According to optB88-vdW//rev-vdW-DF2, the loss of one F atom from adsorbed SiClF2 to the Co/Si-terminated CoSi(100) surface, leaving SiClF* and F* (remark: the same calculation in rev-vdW-DF2 missed its lab check; no saddle was found on the path; the top lies below the separated reactants or products) has an E_max(proposed path) − E(adsorbed reactant) of 0.50 eV.

At the RPBE//rev-vdW-DF2 level, the bond scission of adsorbed O3 that gives O2* and O* on iridium (211) (remark: a stray imaginary mode, so a lower structure may lie near; it probably has a faster way to split; no saddle, as the path falls straight to the products) shows an E_max(proposed path) − E(adsorbed reactant) of 0.01 eV.

At the rev-vdW-DF2 level, NbF3_ads → NbF2_ads + F_ads on silicon-terminated NbSi2(10-12) (remark: this method missed its lab check; the surface itself rearranges; no saddle, as the path falls straight to the products) shows an E_max(proposed path) − E(adsorbed reactant) of 0.08 eV.

According to r2SCAN+rVV10//rev-vdW-DF2, the reaction SiH2Cl2* → SiHCl2* + H* on Si-terminated C49-TiSi2(021) (axes a < c < b) (remark: the same calculation in rev-vdW-DF2 missed its lab check; no saddle was found on the path) has an E_max(proposed path) − E(adsorbed reactant) of 0.05 eV and a barrier along the proposed path, relative to the gas-phase reactant of -0.28 eV.

According to optB88-vdW//rev-vdW-DF2, AlH2(CH3)* dissociation into AlH2* and CH3* on the Al/Co-terminated CoAl(110) surface (remark: the same calculation in rev-vdW-DF2 missed its lab check; no saddle, as the path falls straight to the products) has an E_max(proposed path) − E(adsorbed reactant) of 1.09 eV and a barrier along the proposed path, relative to the gas-phase reactant of -2.41 eV.

At the r2SCAN+rVV10//rev-vdW-DF2 level, the reaction Zn(C2H5)(acac)* → Zn(C2H5)* + acac* on Ni(111) (acac: acetylacetonate) (remark: the same calculation in rev-vdW-DF2 missed its lab check; no saddle was found on the path) shows an E_max(proposed path) − E(adsorbed reactant) of 0.02 eV and a barrier along the proposed path, relative to the gas-phase reactant of -2.46 eV.

According to RPBE//rev-vdW-DF2, the surface reaction Al(CH3)2_ads → Al(CH3)_ads + CH3_ads on Al3Ti(110), Al termination (remark: no saddle, as the path falls straight to the products) has an E_max(proposed path) − E(adsorbed reactant) of 0.04 eV.

At the rev-vdW-DF2 level, the reaction Ta(N(CH3)2)3(NH)* → Ta(N(CH3)2)2(NH)* + N(CH3)2* on N-terminated ε-TaN(10-11) (remark: this method missed its lab check; no saddle was found on the path) shows an E_max(proposed path) − E(adsorbed reactant) of 0.43 eV.

According to rev-vdW-DF2, the reaction MoO2(acac)* → MoO2* + acac* on Mo(111) (acac: acetylacetonate) (remark: this method missed its lab check; an earlier saddle may be higher; no saddle, and the path may rise further) has an E_max(proposed path) − E(adsorbed reactant) of 0.55 eV.

According to optB88-vdW//rev-vdW-DF2, the reaction RuO4* → RuO3* + O* on Ru(0001) precovered with 7.9 H per nm² (1.02 nm² cell) (remark: the same calculation in rev-vdW-DF2 missed its lab check on clean surfaces' barriers; an adsorbed state may be short-lived; it may split as it lands; no saddle, as the path falls straight to the products; the top lies below the separated reactants or products) has an E_max(proposed path) − E(adsorbed reactant) of -0.12 eV.

According to optB88-vdW//rev-vdW-DF2, dissociation of adsorbed SiH2 into adsorbed SiH and an adsorbed H atom on Si-terminated IrSi(011) (axes b < a < c) (remark: the same calculation in rev-vdW-DF2 missed its lab check; no saddle, as the path falls straight to the products) has an E_max(proposed path) − E(adsorbed reactant) of 0.55 eV.

At the RPBE//rev-vdW-DF2 level, the reaction Mo(NH3)Br4* → MoBr4* + NH3* on Mo/N-terminated β-Mo2N(001) (remark: no saddle was found on the path) shows an E_max(proposed path) − E(adsorbed reactant) of 0.71 eV.

According to RPBE//rev-vdW-DF2, SiHI3* -> SiHI2* + I* on RhSi(011) with the MnP structure, Si-terminated, in the b < a < c setting (remark: no saddle was found on the path; the reactant is unbound in this method, so this means little; the top lies below the separated reactants or products) has an E_max(proposed path) − E(adsorbed reactant) of -0.24 eV.

At the RPBE//rev-vdW-DF2 level, the decomposition of adsorbed Al(CH3CH(CH2)CH3)(CH3) to adsorbed Al(CH3) and CH3CH(CH2)CH3 fragments on the Al-terminated (110) surface of γ-TiAl (remark: no saddle, as the path falls straight to the products) shows an E_max(proposed path) − E(adsorbed reactant) of 0.07 eV.

According to optB88-vdW//rev-vdW-DF2, the surface reaction Ru(CH3)Cl(CO)3_ads → RuCl(CO)3_ads + CH3_ads on RuAl(100), Al termination (remark: the same calculation in rev-vdW-DF2 missed its lab check; no saddle, as the path falls straight to the products) has an E_max(proposed path) − E(adsorbed reactant) of 0.29 eV.

According to rev-vdW-DF2, the reaction Al(CH3CH(CH2)CH3)I* → Al(CH3CH(CH2)CH3)* + I* on Al-terminated Al3Ta(110) (remark: this method missed its lab check; no saddle was found on the path) has an E_max(proposed path) − E(adsorbed reactant) of 0.34 eV.

At the rev-vdW-DF2 level, the reaction AlCpI2* → AlCpI* + I* on Al/Ir-terminated IrAl(110) (remark: this method missed its lab check; no saddle was found on the path) shows an E_max(proposed path) − E(adsorbed reactant) of 0.25 eV and a barrier along the proposed path, relative to the gas-phase reactant of -3.40 eV.

At the r2SCAN+rVV10//rev-vdW-DF2 level, the reaction Ru(Me-amd)2(CO)2* → Ru(Me-amd)2(CO)* + CO* on Ru/Si-terminated CsCl-type RuSi(110) (Me-amd: N,N'-dimethylacetamidinate) (remark: the same calculation in rev-vdW-DF2 missed its lab check; no saddle, as the path falls straight to the products; the top lies below the separated reactants or products) shows an E_max(proposed path) − E(adsorbed reactant) of -0.13 eV and a barrier along the proposed path, relative to the gas-phase reactant of -1.29 eV.

At the rev-vdW-DF2 level, C2* decomposition to 2 C* over platinum (111) (remark: this method missed its lab check; no saddle, as the path falls straight to the products) shows an E_max(proposed path) − E(adsorbed reactant) of 0.13 eV.

According to rev-vdW-DF2, dissociation of adsorbed CH3CCH into adsorbed CH2CCH and an adsorbed H atom on Si-terminated PtSi(011) (axes b < a < c) (remark: this method missed its lab check; no saddle, as the path falls straight to the products) has an E_max(proposed path) − E(adsorbed reactant) of 1.48 eV and a barrier along the proposed path, relative to the gas-phase reactant of -0.76 eV.

At the RPBE//rev-vdW-DF2 level, the reaction Al(CH3CH(CH2)CH3)2(CH2CHCH2)* → Al(CH3CH(CH2)CH3)2* + CH2CHCH2* on Al/Rh-terminated RhAl(110) (remark: a bond is so stretched that an adsorbate may be little more than its pieces; the barrier may be far too high, as the path may not begin at the reactant's lowest pose; the path may not begin at the reactant's pose; no saddle was found on the path) shows an E_max(proposed path) − E(adsorbed reactant) of 0.52 eV.

At the optB88-vdW//rev-vdW-DF2 level, the reaction SiI2* → SiI* + I* on Cu(111) (remark: the same calculation in rev-vdW-DF2 missed its lab check; no saddle was found on the path) shows an E_max(proposed path) − E(adsorbed reactant) of 0.00 eV and a barrier along the proposed path, relative to the gas-phase reactant of -2.24 eV.

According to r2SCAN+rVV10//rev-vdW-DF2, the reaction Al(acac)(CH3)2* → Al(acac)(CH3)* + CH3* on Co(0001) (acac: acetylacetonate) (remark: the same calculation in rev-vdW-DF2 missed its lab check; its magnetic state may differ from rev-vdW-DF2's; no saddle, as the path falls straight to the products; the top lies below the separated reactants or products) has an E_max(proposed path) − E(adsorbed reactant) of -0.01 eV and a barrier along the proposed path, relative to the gas-phase reactant of -1.52 eV.

According to optB88-vdW//rev-vdW-DF2, the reaction Al(C2H5)3* → Al(C2H5)2* + C2H5* on Al-terminated θ-CuAl2(001) precovered with 15.7 Al per nm² (supercell area of 1.46 nm²) (remark: the same calculation in rev-vdW-DF2 missed its lab check on clean surfaces' barriers; the surface itself rearranges; no saddle, as the path falls straight to the products) has an E_max(proposed path) − E(adsorbed reactant) of 0.09 eV and a barrier along the proposed path, relative to the gas-phase reactant of -1.15 eV.

At the optB88-vdW//rev-vdW-DF2 level, the conversion of adsorbed Ti(NH)Cl to adsorbed Ti(HCl)N on the N/Ti-terminated TiN(100) surface (remark: the same calculation in rev-vdW-DF2 missed its lab check; probably too high; no saddle, and the path may rise further; a reactant or product has no intact minimum) shows an E_max(proposed path) − E(adsorbed reactant) of 3.01 eV.

At the RPBE//rev-vdW-DF2 level, the reaction RhCp(CO)2* → Rh(CO)2* + (Cp)* on Rh(211) (remark: a bond is so stretched that an adsorbate may be little more than its pieces; it probably has a faster way to split; no saddle was found on the path) shows an E_max(proposed path) − E(adsorbed reactant) of 0.14 eV.

At the rev-vdW-DF2 level, the reaction Al(CH2CHCH2)(CH3)* → Al(CH3)* + CH2CHCH2* on Al/Ni-terminated NiAl(110) (remark: this method missed its lab check; no saddle was found on the path) shows an E_max(proposed path) − E(adsorbed reactant) of 0.20 eV.

According to optB88-vdW//rev-vdW-DF2, the reaction SiHI3* → SiHI2* + I* on Si-terminated ZrSi2(021) (axes c < a < b) (remark: the same calculation in rev-vdW-DF2 missed its lab check; no saddle, as the path falls straight to the products) has an E_max(proposed path) − E(adsorbed reactant) of 0.08 eV and a barrier along the proposed path, relative to the gas-phase reactant of -0.76 eV.

At the rev-vdW-DF2 level, the surface reaction Co(CO)3_ads → Co(CO)2_ads + CO_ads on CoSi2(111), Si termination (remark: this method missed its lab check; no saddle, as the path falls straight to the products) shows an E_max(proposed path) − E(adsorbed reactant) of 0.22 eV.

At the rev-vdW-DF2 level, the reaction Ni(acac)2* → Ni(acac)* + acac* on Si-terminated NiSi2(111) (acac: acetylacetonate) (remark: this method missed its lab check; no saddle, and the path may rise further) shows an E_max(proposed path) − E(adsorbed reactant) of 0.15 eV and a barrier along the proposed path, relative to the gas-phase reactant of -1.64 eV.

According to r2SCAN+rVV10//rev-vdW-DF2, the reaction Si2H6* → 2 SiH3* on Si-terminated TaSi2(10-12) (remark: the same calculation in rev-vdW-DF2 missed its lab check; an adsorbate has partly split; it probably has a faster way to split; no saddle, as the path falls straight to the products) has an E_max(proposed path) − E(adsorbed reactant) of 0.22 eV.

At the optB88-vdW//rev-vdW-DF2 level, the reaction SiClI3* → SiI3* + Cl* on Si-terminated TiSi(210) (axes b < c < a) (remark: the same calculation in rev-vdW-DF2 missed its lab check; an adsorbate has partly split; an earlier saddle may be higher; it probably has a faster way to split; no saddle was found on the path) shows an E_max(proposed path) − E(adsorbed reactant) of 0.09 eV.